First-principles data

We ran transition-state theory on HSE06-D3(BJ)//r²SCAN+rVV10 on H2 adsorbed on methylated amorphous SiO2 (a model of SiOCH), with 2.8 Si-CH3 and 1.4 OH per nm², carrying the product of Ru(chd)(CO)3 → Ru(chd)(CO)2* + CO (1.45 nm² cell) (remark: not checked against measurements; one patch of a glass that a learned potential made; the slab may have a lower form) and found that its Arrhenius desorption activation energy of the intact molecule at 250 °C is 0.01 eV, its lg(k_des/s⁻¹), molecular desorption, T = 150 °C is 12.0, its lg(k_des/s⁻¹), molecular desorption, T = 250 °C is 12.1, its lg(k_des/s⁻¹), molecular desorption, T = 350 °C is 12.1 and its lg(k_des/s⁻¹), molecular desorption, T = 450 °C is 12.1.

We ran transition-state theory on optB88-vdW//r²SCAN+rVV10 on tricarbonyl(trimethylenemethane)ruthenium adsorbed on a full inhibitor layer of (dimethylamino)trimethylsilane (bound by SiMe3(NMe2) + H* → SiC3H9* + C2H7N; 2.7 per nm²) on amorphous Al2O3 with 7.2×10¹⁴ OH/cm² (1.11 nm² cell) (remark: not checked against measurements; one patch of a glass that a learned potential made; the slab has a lower form; with estimated vibrations) and found that its Arrhenius desorption activation energy of the intact molecule at 250 °C is 0.75 eV, its lg(k_des/s⁻¹), molecular desorption, T = 150 °C is 8.6, its lg(k_des/s⁻¹), molecular desorption, T = 250 °C is 10.3 and its lg(k_des/s⁻¹), molecular desorption, T = 350 °C is 11.5.

When HfCl4 adsorbed on a full inhibitor layer of dichlorodimethylsilane (bound by SiMe2Cl2 + H* → SiC2H6Cl* + HCl; 2.6 per nm²) on amorphous Si3N4 with 4.3 NH2 and 4.3 NH per nm² (1.16 nm² cell) is calculated with transition-state theory on HSE06-D3(BJ)//r²SCAN+rVV10 (remark: not checked against measurements; one patch of a glass that a learned potential made; the slab has a lower form; with estimated vibrations), the Arrhenius desorption activation energy of the intact molecule at 250 °C is 0.76 eV, the lg(k_des/s⁻¹), molecular desorption, T = 150 °C is 10.4 and the lg(k_des/s⁻¹), molecular desorption, T = 250 °C is 12.2.

We ran transition-state theory on r²SCAN+rVV10 on bis(ethylcyclopentadienyl)ruthenium adsorbed on a full inhibitor layer of 1,3-dimethylimidazol-2-ylidene (bound by IMe → C5H7N2* + ½ H2; 3.8 per nm²) on bare Ru(0001) surface (1.57 nm² cell) (remark: not checked against measurements; with estimated vibrations) and found that its Arrhenius desorption activation energy of the intact molecule at 250 °C is 0.63 eV, its log10 of the pre-exponential for desorption of the adsorbed molecule without reaction, in s⁻¹, at 250 °C is 18.2, its lg(k_des/s⁻¹), molecular desorption, T = 150 °C is 10.7 and its lg(k_des/s⁻¹), molecular desorption, T = 250 °C is 12.2.

We ran transition-state theory on rev-vdW-DF2//r²SCAN+rVV10 on bis(ethylbenzene)molybdenum adsorbed on bare W(110) surface (1.13 nm² cell) (remark: this method missed its lab check on desorption; a lower, reacted state exists; a structure isn't fully relaxed; crowded by its periodic images; the adsorbed molecule has a nearly broken bond) and found that its Arrhenius desorption activation energy of the intact molecule at 250 °C is 4.15 eV, its lg(k_des/s⁻¹), molecular desorption, T = 150 °C is -31.5, its lg(k_des/s⁻¹), molecular desorption, T = 250 °C is -22.0, its lg(k_des/s⁻¹), molecular desorption, T = 350 °C is -15.6 and its lg(k_des/s⁻¹), molecular desorption, T = 450 °C is -11.0.